Al at the Σ9 symmetric tilt grain boundary with [1-10] tilt axis and (114) habit plane in fcc Rh, one Rh atom replaced by solute per 1.23 nm² of GB, 0.7 Å from the boundary plane
functional: r²SCAN
remark: this method missed its lab check
ΔE_seg (bulk Rh substitutional reference, negative = exothermic segregation): -0.14 eV

S at the coincidence interface of Rh(111) with Ti-terminated TiN(111), substituting for Rh 1.2 Å from the interface plane, one solute atom per 1.00 nm², matched at 16:13 surface cells, rotated by 13.9°, TiN strained by -0.4% and -0.4%
functional: r²SCAN
remark: not checked against measurements; an idealized interface, with no sites tried inside the TiN
ΔE_seg (bulk Rh substitutional reference, negative = exothermic segregation): -0.74 eV

Al at the coincidence interface of Rh(111) with β-Si3N4(0001), one solute atom per 1.56 nm², matched at 25:3 surface cells, rotated by 30°, Si3N4 strained by 2% and 2%
functional: RPBE
remark: not checked against measurements; an idealized interface, with no sites tried inside the Si3N4
segregation energy at the most stable site, relative to a substitutional site in bulk Rh (negative = favorable segregation): -0.34 eV